Relaxed structures from a DFT study of P on Co's site at the basal ⟨a⟩ edge dislocation in Co (P63/mmc)

They can include metastable forms and reference structures, such as a clean host or a free molecule. Learned potentials proposed many of the starting structures, and made any amorphous part.

The defect in the perfect supercell (Co255P, net moment 420.2 μB), relaxed in RPBE with the first 22 atoms held:
256
Lattice="20.1267 0 0 10.0633 16.312 0 0 0 8.7151" pbc="T T T"
Co 8.805 6.117 0.726
Co 11.321 6.117 0.726
Co 18.869 10.195 0.726
Co 21.385 10.195 0.726
Co 10.063 0 1.453
Co 10.063 4.078 1.453
Co 20.127 12.234 1.453
Co 10.063 2.039 2.905
Co 10.063 6.117 2.905
Co 20.127 10.195 2.905
Co 20.126 14.273 2.905
Co 8.805 6.117 5.084
Co 11.321 6.117 5.084
Co 18.869 10.195 5.084
Co 21.385 10.195 5.084
Co 10.063 0 5.81
Co 10.063 4.078 5.81
Co 20.127 12.234 5.81
Co 10.063 2.039 7.263
Co 10.063 6.117 7.263
Co 20.127 10.195 7.263
Co 20.126 14.273 7.263
Co 3.773 2.038 0.723
Co 6.288 2.037 0.727
Co 8.805 2.039 0.727
Co 11.322 2.038 0.727
Co 13.84 2.037 0.728
Co 16.355 2.037 0.724
Co 18.875 2.044 0.727
Co 21.38 2.046 0.726
Co 3.773 6.115 0.725
Co 6.289 6.117 0.726
Co 13.837 6.117 0.726
Co 16.354 6.115 0.726
Co 18.869 6.119 0.725
Co 21.385 6.12 0.724
Co 6.291 10.197 0.726
Co 8.805 10.193 0.725
Co 11.322 10.193 0.725
Co 13.837 10.197 0.726
Co 16.353 10.195 0.726
Co 23.901 10.196 0.726
Co 8.812 14.269 0.728
Co 11.315 14.268 0.727
Co 13.837 14.275 0.725
Co 16.351 14.275 0.728
Co 18.869 14.274 0.727
Co 21.385 14.274 0.727
Co 23.903 14.275 0.728
Co 26.418 14.275 0.725
P 0.002 0.001 1.446
Co 2.512 4.07 1.444
Co 15.095 4.077 1.45
Co 17.612 4.07 1.445
Co 20.126 4.09 1.449
Co 5.031 8.156 1.45
Co 15.094 8.156 1.45
Co 10.062 12.221 1.45
Co 12.575 12.242 1.446
Co 27.676 12.242 1.446
Co 2.506 -0.001 1.455
Co 5.012 0 1.453
Co 7.544 0 1.452
Co 12.581 -0.001 1.453
Co 15.113 0 1.452
Co 17.619 -0.001 1.455
Co 5.029 4.077 1.45
Co 7.546 4.077 1.451
Co 12.579 4.077 1.452
Co 7.546 8.156 1.451
Co 10.062 8.154 1.45
Co 12.578 8.156 1.45
Co 17.609 8.155 1.45
Co 20.126 8.158 1.45
Co 22.642 8.156 1.45
Co 15.092 12.235 1.451
Co 17.61 12.235 1.452
Co 22.642 12.235 1.451
Co 25.159 12.235 1.45
Co 2.527 2.047 2.908
Co 5.034 2.04 2.905
Co 7.548 2.039 2.905
Co 12.579 2.038 2.906
Co 15.093 2.04 2.905
Co 17.6 2.047 2.909
Co 20.127 2.045 2.893
Co 5.032 6.118 2.904
Co 7.548 6.117 2.905
Co 12.579 6.116 2.905
Co 15.095 6.117 2.904
Co 17.612 6.115 2.903
Co 20.127 6.12 2.904
Co 22.642 6.115 2.903
Co 7.549 10.197 2.904
Co 10.064 10.192 2.905
Co 12.579 10.197 2.904
Co 15.096 10.194 2.904
Co 17.612 10.195 2.905
Co 22.643 10.195 2.905
Co 25.158 10.194 2.904
Co 10.063 14.266 2.896
Co 12.591 14.266 2.91
Co 15.098 14.272 2.906
Co 17.612 14.274 2.906
Co 22.643 14.273 2.906
Co 25.156 14.272 2.906
Co 27.663 14.265 2.91
Co 1.259 -0.001 3.62
Co 3.771 0 3.631
Co 6.286 0 3.629
Co 8.804 0 3.632
Co 11.321 -0.001 3.631
Co 13.839 0 3.629
Co 16.353 0 3.631
Co 18.867 -0.001 3.619
Co 3.771 4.08 3.628
Co 6.288 4.078 3.629
Co 8.804 4.078 3.631
Co 11.32 4.077 3.631
Co 13.837 4.078 3.629
Co 16.353 4.08 3.628
Co 18.873 4.07 3.628
Co 21.378 4.07 3.628
Co 6.289 8.157 3.629
Co 8.803 8.156 3.629
Co 11.321 8.156 3.629
Co 13.836 8.157 3.629
Co 16.352 8.154 3.629
Co 18.867 8.155 3.629
Co 21.384 8.155 3.629
Co 23.899 8.155 3.629
Co 8.809 12.24 3.629
Co 11.315 12.241 3.629
Co 13.834 12.231 3.629
Co 16.351 12.234 3.63
Co 18.868 12.234 3.631
Co 21.384 12.234 3.631
Co 23.9 12.233 3.63
Co 26.416 12.231 3.629
Co 1.258 2.038 5.078
Co 3.774 2.038 5.085
Co 6.29 2.039 5.084
Co 8.806 2.039 5.085
Co 11.322 2.039 5.085
Co 13.838 2.039 5.084
Co 16.353 2.038 5.085
Co 18.87 2.038 5.078
Co 3.774 6.117 5.084
Co 6.29 6.117 5.083
Co 13.837 6.117 5.083
Co 16.353 6.117 5.084
Co 18.868 6.117 5.081
Co 21.385 6.116 5.081
Co 6.29 10.195 5.084
Co 8.806 10.195 5.082
Co 11.322 10.195 5.082
Co 13.837 10.195 5.084
Co 16.353 10.195 5.083
Co 23.901 10.194 5.083
Co 8.806 14.274 5.079
Co 11.322 14.274 5.08
Co 13.838 14.273 5.086
Co 16.354 14.274 5.085
Co 18.869 14.274 5.085
Co 21.385 14.273 5.084
Co 23.901 14.273 5.084
Co 26.417 14.273 5.086
Co -0.001 0 5.804
Co 2.498 -0.001 5.806
Co 5.026 0 5.809
Co 7.544 0 5.81
Co 12.581 0 5.81
Co 15.1 -0.001 5.809
Co 17.628 0 5.806
Co 2.513 4.076 5.807
Co 5.03 4.077 5.807
Co 7.546 4.078 5.809
Co 12.579 4.077 5.809
Co 15.094 4.077 5.808
Co 17.611 4.076 5.807
Co 20.125 4.079 5.809
Co 5.031 8.156 5.808
Co 7.546 8.156 5.808
Co 10.062 8.157 5.808
Co 12.578 8.156 5.808
Co 15.094 8.156 5.808
Co 17.61 8.155 5.808
Co 20.125 8.154 5.808
Co 22.641 8.155 5.808
Co 7.548 12.235 5.808
Co 10.062 12.232 5.81
Co 12.577 12.235 5.808
Co 15.094 12.235 5.808
Co 17.61 12.234 5.809
Co 22.642 12.234 5.809
Co 25.158 12.235 5.808
Co 20.127 2.047 7.247
Co 10.064 14.265 7.249
Co 2.517 2.036 7.258
Co 5.033 2.038 7.262
Co 7.547 2.038 7.264
Co 12.58 2.038 7.264
Co 15.095 2.038 7.262
Co 17.611 2.035 7.259
Co 5.032 6.116 7.262
Co 7.547 6.117 7.263
Co 12.58 6.117 7.263
Co 15.095 6.116 7.263
Co 17.612 6.114 7.262
Co 20.127 6.114 7.261
Co 22.642 6.115 7.262
Co 7.549 10.198 7.262
Co 10.064 10.198 7.262
Co 12.579 10.197 7.262
Co 15.095 10.196 7.263
Co 17.611 10.195 7.263
Co 22.643 10.195 7.263
Co 25.159 10.196 7.262
Co 12.58 14.276 7.26
Co 15.096 14.274 7.263
Co 17.611 14.274 7.264
Co 22.643 14.274 7.263
Co 25.158 14.274 7.262
Co 27.674 14.277 7.26
Co 1.249 0 7.982
Co 3.772 0 7.985
Co 6.285 0 7.99
Co 8.804 0 7.989
Co 11.32 0 7.988
Co 13.839 0 7.99
Co 16.354 0 7.985
Co 18.877 -0.001 7.985
Co 3.774 4.075 7.985
Co 6.289 4.077 7.987
Co 8.804 4.077 7.988
Co 11.32 4.077 7.988
Co 13.836 4.077 7.988
Co 16.35 4.076 7.985
Co 18.865 4.069 7.99
Co 21.387 4.07 7.989
Co 6.289 8.157 7.987
Co 8.805 8.157 7.986
Co 11.32 8.156 7.986
Co 13.836 8.157 7.987
Co 16.352 8.155 7.987
Co 18.868 8.155 7.986
Co 21.383 8.155 7.986
Co 23.899 8.155 7.986
Co 8.801 12.242 7.99
Co 11.323 12.243 7.991
Co 13.837 12.236 7.985
Co 16.352 12.235 7.988
Co 18.868 12.234 7.989
Co 21.384 12.234 7.988
Co 23.899 12.235 7.988
Co 26.414 12.236 7.985
